DFT results

Q: What does LDA+U give for a (001)-oriented slab of ZnMgSr (about 8 Å thick (on the ordered crystal's own axes), with Eu for the outermost Sr)?
A: The density of states within about 0.2 eV of the Fermi level is 0.757 states/eV per atom, the spin polarisation near the Fermi level is -2.34 % and the largest spin moment on one atom is 6.789 μB.

Q: What does PET-OMat-S (machine-learned potential) give for SnFe₈ (I4/mmm)?
A: The elastic constant C44 is 114.9 GPa, the Poisson's ratio (Hill average) is 0.287, the longitudinal speed of sound in a polycrystal is 5.122 km/s, the transverse speed of sound in a polycrystal is 2.802 km/s and the elastic Debye temperature is 405.6 K.

Task: estimate the LAK result for the RuSeTe(001) surface (P2₁/c) (12.3 Å film).
Answer: electron affinity 3.97 eV

Q: What does rMS-RPBEl give for a (110)-oriented slab of Ni₂LiSi (about 10 Å thick, with Cd for the outermost Li)?
A: The work function is 4.15 eV.

Task: estimate the DFT (LDA) result for v_Sr× in Sn₃ZnIr₄Sr₂ (P4̄m2) (30-atom cell).
Answer: density of states within about 0.4 eV of the Fermi level 0.414 states/eV per atom

Q: What does HISS give for the Y₃CTe(110) surface (Cmcm) (14.6 Å film)?
A: The theoretical band gap is 0.00 eV.

Q: What does DFT-r2SCAN give for N_C (next to 1 Al and 3 W) in AlWC₂ (P3m1) (1 in 18)?
A: The density of states within about 0.4 eV of the Fermi level is 0.345 states/eV per atom.

Task: estimate the DFT-PBEsol result for the (010) surface of InTeS (Cmcm) (13.8 Å film).
Answer: work function 5.89 eV

Q: What does OFR2 give for CoTa₂ (I4/mcm)?
A: The density of states within about 0.4 eV of the Fermi level is 0.922 states/eV per atom.

Q: What does DFT-HSE06 give for the Nb₂ScB₆(101̄0) surface (P6/mmm) (13.9 Å film)?
A: The work function is 5.02 eV.

Task: estimate the DFT-PBEsol result for the ordered Hf₀.₈Ti₀.₂Zn(101) surface (P4/mmm) (9.5 Å film).
Answer: surface energy 2.21 J/m2

Task: estimate the DFT-PBEsol result for Zn substituting for Co in ScNbCo4 (F-43m) (1 in 16).
Answer: substitution energy 0.26 eV

Q: What does DFT-HSE06 give for Lu substituting for Nb in Nb4O5 (P42/nmc) (1 in 16)?
A: The density of states within about 0.4 eV of the Fermi level is 0.121 states/eV per atom.

Q: What does MACE-MPA-0 (machine-learned potential) give for AuBaO₂ (P6₃/mmc)?
A: The elastic constant C44 is 7.22 GPa, the Poisson's ratio (Hill average) is 0.359, the longitudinal speed of sound in a polycrystal is 3.024 km/s, the transverse speed of sound in a polycrystal is 1.417 km/s and the elastic Debye temperature is 164.8 K.

Task: estimate the OFR2 result for Sn_In (site 1 of 4) in ordered MgIn₄.₅Ga₀.₅ (P4/mmm) (11.1% Sn).
Answer: density of states within about 0.4 eV of the Fermi level 0.499 states/eV per atom

Q: What does DFT-PBEsol give for Ni₇Co₂Fe₂Mn (P4/mmm)?
A: The density of states within about 0.4 eV of the Fermi level is 0.948 states/eV per atom, the spin polarisation near the Fermi level is -20.36 % and the largest spin moment on one atom is 3.113 μB.

Q: What does DFT-PBEsol give for the Ga₆RhSr₂(101̄0) surface (P3̄m1) (5.2 Å film)?
A: The surface energy is 0.62 J/m2.

Q: What does r²SCAN+SOC give for Heᵢ× in Pt₄Sr₂Si₃ (C2) (36-atom cell)?
A: The density of states within about 0.4 eV of the Fermi level is 0.471 states/eV per atom.

Q: What does DFT-PBEsol give for v_Sb× in SnCuSb₂ (I4̄2d) (32-atom cell)?
A: The largest shift of a host atom is 1.040 Å.

Task: estimate the DFT-PBEsol result for the (110) surface of Pt3Ni2Au (P4/mmm) (5.8 Å film).
Answer: mean distance to the nearest neighbour 2.589 Å, distance between the film's outermost nuclei 4.239 Å and shortest distance between two atoms 2.523 Å

Task: estimate the DFT-r2SCAN result for Zr₃S₄Te₂ (P3m1).
Answer: density of states within about 0.4 eV of the Fermi level 0.242 states/eV per atom

Q: What does DFT-r2SCAN give for a neutral Ga vacancy (next to 4 As) in Ga4As3Sb (Pmm2) (32-atom cell) (remark: doubtful: the moment doesn't fit the electron count, so bands are partly filled on this k-mesh)?
A: The net spin moment of the cell is 1.738 μB and the largest spin moment on one atom is 0.245 μB.

Q: What does DFT-r2SCAN give for the (110) surface of WCr4 (I4/m) (9.2 Å film)?
A: The density of states within about 0.2 eV of the Fermi level is 0.720 states/eV per atom.

Q: What does DFT-HSE06 give for Se_As (site 3 of 3) in In₈P₄As₃Sb (P3m1) (1 in 9)?
A: The theoretical gap between filled and empty levels is 0.000 eV.